Within DFT-PBEsol, SnMo3 [Pm-3n, cubic] (on the lattice of Mo3Al) is found to have an electron-phonon coupling constant λ of 0.379 and an electrons' mean free path at 300 K of 7.637 nm.
Within DFT-r2SCAN, BiSr2SbO6 [R-3, rhombohedral] is found to have a lowest optical phonon at the zone centre (negative if imaginary) of 69.09 cm⁻¹.
Within DFT-r2SCAN, Hf2ZrB6 [P6/mmm, hexagonal] is found to have a resistivity from phonons at 300 K (in the basal plane) of 4.837 μΩ cm, a resistivity from phonons at 300 K (along c) of 5.823 μΩ cm, an electron-phonon coupling constant λ of 0.132 and an electrons' mean free path at 300 K of 45.45 nm.
Within r2SCAN+D3(BJ), Al2AsPSe8 [C2, monoclinic] (remark: doubtful: it relaxed to a cell whose proportions differ from the given one's by over 8%) is found to have a static dielectric constant of 8.